First-principles data

[r2SCAN with HSE06 band edges] LaRh₃ on top of 4H-SiC(0001) (remark: this method failed its lab check): Φ_Bn = 1.68 eV, Φ_Bp = 1.45 eV
[r2SCAN+rVV10] film of ScPt₃(111) on cubic HfO₂(111): minimum distance across the interface d_min = 2.00 Å, interface dipole = 0.74 eV
[DFT-r2SCAN] Cu on top of InAs(100): specific interfacial energy = 1.03 J m-2
[r2SCAN with hybrid band edges] amorphous Si₀.₆La₀.₄O₁.₈/4H-SiC heterojunction (remark: a learned potential made the glass): hole injection barrier = 1.972 eV
[DFT-r2SCAN] NiAl on top of 4H-SiC(0001): specific interfacial energy = 2.13 J m-2
[r2SCAN+rVV10] film of Ru(0001) on CaF₂(111) (remark: this method failed a lab check: work of separation): separation work = 0.58 J m-2
[r2SCAN+rVV10] film of MoSi₂(110) on Cd(0001): separation work = 1.47 J m-2, minimum distance across the interface d_min = 2.73 Å, contact potential V_c = 0.36 eV
[r2SCAN+rVV10 with HSE06 band edges] Fm-3m NiSi2(110) on Fd-3m La2Hf2O7(110) (remark: this method failed a lab check: a barrier's change between two metals on one substrate): Φ_Bn = 2.09 eV, Φ_Bp = 3.81 eV
[r2SCAN+rVV10 with HSE06 band edges] ZrS₂(0001)/hexagonal MoTe₂(0001) interface: valence band discontinuity ΔE_v (positive if higher in ZrS₂) = -0.76 eV, conduction band discontinuity ΔE_c (positive if higher in ZrS₂) = -0.30 eV
[DFT-r2SCAN] TaRu on top of Ge(110): specific interfacial energy = 0.30 J m-2
[a dielectric-dependent hybrid+SOC] β-Ga₁.₇₅Al₀.₂₅O₃/β-AlGaO₃ heterostructure on β-AlGaO₃(2̄01): conduction band discontinuity ΔE_c (positive if higher in β-AlGaO₃) = 0.676 eV, calculated energy gap of β-Ga1.75Al0.25O3 = 5.458 eV, calculated energy gap of β-AlGaO₃ = 6.335 eV
[DFT-r2SCAN] Ti on top of AlP(001): specific interfacial energy = -0.72 J m-2
[r2SCAN+rVV10 with HSE06 band edges] Fd-3m Ge(100) on I4/mcm RbN3(001): valence band discontinuity ΔE_v (positive if higher in Ge) = 3.23 eV, conduction band discontinuity ΔE_c (positive if higher in Ge) = -1.66 eV
[DFT-r2SCAN] TaTl on amorphous HfO2 (remark: a learned potential made the glass; this method failed a lab check: effective work function on HfO₂): effective workfunction Φ_eff = 3.978 eV
[r2SCAN+rVV10 with HSE06 band edges] HfSSe on Sb2Te3 (remark: this method failed a lab check: barrier for holes): valence band discontinuity ΔE_v (positive if higher in Sb₂Te₃) = 0.916 eV
[r2SCAN with HSE06 band edges] Ti₂Ga on top of BeTe(110) (remark: this method failed its lab check): Φ_Bn = 1.29 eV, Φ_Bp = 1.12 eV
[DFT-HSE06] Zr_Mo at the Mo(110)/4H-SiC(0001) interface, 1.22 x 10^14 cm^-2 (remark: the contact is strongly strained; an idealized interface; the same calculation in r2SCAN failed its lab check on Si and Ge): segregation energy relative to bulk molybdenum = -1.21 eV
[r2SCAN+rVV10] film of BaSiO₃(001) on NaF(100): separation work = 0.41 J m-2, minimum distance across the interface d_min = 2.37 Å, interface dipole = 0.13 eV
[r2SCAN+rVV10] Fm-3m Li2S(110) on Fm-3m MnSe(100): separation work = 0.85 J m-2, minimum distance across the interface d_min = 2.55 Å, interface dipole = -0.61 eV
[r2SCAN+rVV10] Pd(111)/YVO₄(100) (zircon structure) (remark: this method failed a lab check: a work of adhesion's change between two substrates): ideal work of separation (W_sep) = 0.89 J m-2, W_adh (upper limit 2 × metal surface energy) = 0.89 J m-2, θ_c = 122 °
[r2SCAN+rVV10] Cd(0001)/TiSi₂(001) (C49 structure): ideal work of separation (W_sep) = 1.16 J m-2, W_adh (upper limit 2 × metal surface energy) = 0.92 J m-2, θ_c = 0 °, interface distance d_int = 2.45 Å
[r2SCAN+rVV10] film of Rh(111) on Au(111): separation work = 3.00 J m-2, minimum distance across the interface d_min = 2.65 Å, contact potential V_c = 0.07 eV
[DFT-r2SCAN] Sb occupying the Si site at the junction of C49 TiSi₂(021) with Si(110), 0.6 x 10^14 cm^-2 (remark: the contact is strongly strained; the reference site may not be converged; an idealized interface; this method failed its lab check): segregation energy relative to bulk silicon = -1.40 eV, segregation energy referenced to the C49-TiSi₂ interior (negative favours the interface) = -1.52 eV
[r2SCAN+rVV10] Fm-3m VN(100) on P4/nmm NdOBr(001): minimum distance across the interface d_min = 3.04 Å, interface dipole = 0.36 eV
[r2SCAN+rVV10] film of Fe(110) on ZrSiS(001): separation work = 2.10 J m-2, minimum distance across the interface d_min = 2.21 Å, contact potential V_c = 0.31 eV
[DFT-r2SCAN] largely disordered Zr₃Lu/amorphous ZrO₂, with 7 interfacial O atoms per nm² (remark: a learned potential made the glass; this method failed its lab check): effective workfunction Φ_eff = 3.343 eV
[r2SCAN+rVV10] film of BaAg₂(112) on Rh₂S₃(010): minimum distance across the interface d_min = 2.56 Å, interface dipole = -2.88 eV
[r2SCAN+rVV10] film of RhSi(110) on cubic GaN(110): minimum distance across the interface d_min = 1.74 Å, interface dipole = 0.57 eV
[a dielectric-dependent hybrid+SOC] BiAlO₃/Bi₀.₅La₀.₅AlO₃ heterostructure on BiAlO₃(001): valence band discontinuity ΔE_v (positive if higher in BiAlO₃) = 0.550 eV, calculated energy gap of BiAlO₃ = 2.973 eV, calculated energy gap of Bi0.5La0.5AlO3 = 4.160 eV
[DFT-HSE06] NiSi(101)/Si(111) interface with Sb substituted for Si, 1.95 x 10^14 cm^-2 (remark: an idealized interface; the same calculation in r2SCAN failed its lab check): ΔE vs. main interface site (Si site, Si interior) = 1.04 eV, energy change on moving the impurity from the main interface site to a substitutional site in the third atomic layer of Si = 0.75 eV, site energy w.r.t. the main interface site (substituting for Si, 1st NiSi atomic layer) = 0.00 eV, ΔE (substituting for Si in bulk NiSi, relative to the main interface site) = 1.10 eV
[DFT-r2SCAN] Hf on β-Ga2O3(100): specific interfacial energy = -3.94 J m-2
[r2SCAN with HSE06 band edges] Rh₂Si on top of Si(111), with segregated B (remark: this method failed its lab check): Φ_Bn = 0.77 eV, Φ_Bp = 0.35 eV